triclinic Li2PbThCl8 (#2) / r2SCAN shifted to the HSE06 gap + SOC / long-wavelength refractive index: 1.80 / high-frequency dielectric constant: 3.26 / index of refraction n for 589 nm light: 1.85 / birefringence in the long-wavelength limit: 0.084 / Δn at 589 nm: 0.096 / Abbe number V_d: 27
monoclinic Sr5Cr2N6 (#15) / r2SCAN shifted to the HSE06 gap / long-wavelength refractive index: 2.65 / high-frequency dielectric constant: 7.02 / index of refraction n for 589 nm light: 2.91 / birefringence in the long-wavelength limit: 0.175 / Δn at 589 nm: 0.312 / energy at which direct absorption first reaches 1 per micrometre: 1.80 eV
Tl2Zr2SnSe6 (C2/m) / r2SCAN+rVV10 shifted to the HSE06 gap / long-wavelength refractive index: 3.18 / high-frequency dielectric constant: 10.1 / index of refraction n for 589 nm light: 3.96 / birefringence in the long-wavelength limit: 0.238 / Δn at 589 nm: 0.734 / energy at which direct absorption first reaches 1 per micrometre: 1.84 eV
orthorhombic CoInZrS3 (#63) / r2SCAN shifted to the HSE06 gap / long-wavelength refractive index: 3.40 / high-frequency dielectric constant: 11.6 / index of refraction n for 589 nm light: 3.92 / birefringence in the long-wavelength limit: 0.488 / Δn at 589 nm: 0.285 / energy at which direct absorption first reaches 1 per micrometre: 1.29 eV
rhombohedral RaTa2V2O11 (#166) / r2SCAN shifted to the HSE06 gap / long-wavelength refractive index: 1.99 / high-frequency dielectric constant: 3.98 / index of refraction n for 589 nm light: 2.05 / birefringence in the long-wavelength limit: 0.009 / Δn at 589 nm: 0.004 / Abbe number V_d: 23
monoclinic CsLaGe2O6 (#15) / r2SCAN shifted to the HSE06 gap / long-wavelength refractive index: 1.77 / high-frequency dielectric constant: 3.13 / index of refraction n for 589 nm light: 1.79 / birefringence in the long-wavelength limit: 0.053 / Δn at 589 nm: 0.057 / Abbe number V_d: 47
cubic Ba2CoWO6 (#225) / r2SCAN+U shifted to the HSE06 gap / long-wavelength refractive index: 2.18 / high-frequency dielectric constant: 4.75 / index of refraction n for 589 nm light: 2.25 / Abbe number V_d: 22 / energy at which direct absorption first reaches 1 per micrometre: 3.86 eV / theoretical excess of the optical onset over the energy gap: 0.40 eV
CsNd2CuS4 (Cmcm) / r2SCAN+rVV10 shifted to the HSE06 gap / long-wavelength refractive index: 2.40 / high-frequency dielectric constant: 5.75 / index of refraction n for 589 nm light: 2.56 / birefringence in the long-wavelength limit: 0.136 / Δn at 589 nm: 0.215 / energy at which direct absorption first reaches 1 per micrometre: 3.08 eV
C8H6Cl3NO (Pc) / r2SCAN+rVV10 shifted to the HSE06 gap / long-wavelength refractive index: 1.82 / high-frequency dielectric constant: 3.33 / index of refraction n for 589 nm light: 1.87 / birefringence in the long-wavelength limit: 0.350 / Δn at 589 nm: 0.403 / Abbe number V_d: 22
TlAg2MoCl6 (R-3) / r2SCAN+U+rVV10 shifted to the HSE06 gap / long-wavelength refractive index: 1.97 / high-frequency dielectric constant: 3.88 / index of refraction n for 589 nm light: 2.03 / birefringence in the long-wavelength limit: 0.012 / Δn at 589 nm: 0.015 / Abbe number V_d: 21
monoclinic SrCaCu2H6 (#15) / r2SCAN shifted to the HSE06 gap / long-wavelength refractive index: 2.25 / high-frequency dielectric constant: 5.06 / index of refraction n for 589 nm light: 2.48 / birefringence in the long-wavelength limit: 0.154 / Δn at 589 nm: 0.324 / energy at which direct absorption first reaches 1 per micrometre: 2.23 eV
monoclinic C2H14N2Nd2O16S4 (#14) / r2SCAN+rVV10 shifted to the HSE06 gap / long-wavelength refractive index: 1.65 / high-frequency dielectric constant: 2.72 / index of refraction n for 589 nm light: 1.66 / birefringence in the long-wavelength limit: 0.066 / Δn at 589 nm: 0.070 / Abbe number V_d: 62
monoclinic Rb2AgSbS4 (#14) / r2SCAN+rVV10 shifted to the HSE06 gap / long-wavelength refractive index: 2.17 / high-frequency dielectric constant: 4.70 / index of refraction n for 589 nm light: 2.31 / birefringence in the long-wavelength limit: 0.086 / Δn at 589 nm: 0.124 / energy at which direct absorption first reaches 1 per micrometre: 2.70 eV
cubic Tl2UPuO6 (#225) / r2SCAN shifted to the HSE06 gap / long-wavelength refractive index: 2.35 / high-frequency dielectric constant: 5.53 / index of refraction n for 589 nm light: 2.46 / Abbe number V_d: 14 / energy at which direct absorption first reaches 1 per micrometre: 2.86 eV / theoretical excess of the optical onset over the energy gap: 0.26 eV
monoclinic C4H12AlLi (#14) / r2SCAN+rVV10 shifted to the HSE06 gap / long-wavelength refractive index: 1.56 / high-frequency dielectric constant: 2.44 / index of refraction n for 589 nm light: 1.58 / birefringence in the long-wavelength limit: 0.009 / Δn at 589 nm: 0.011 / Abbe number V_d: 48
monoclinic BaGaH5 (#4) / r2SCAN shifted to the HSE06 gap / long-wavelength refractive index: 1.89 / high-frequency dielectric constant: 3.56 / index of refraction n for 589 nm light: 1.94 / birefringence in the long-wavelength limit: 0.014 / Δn at 589 nm: 0.013 / Abbe number V_d: 23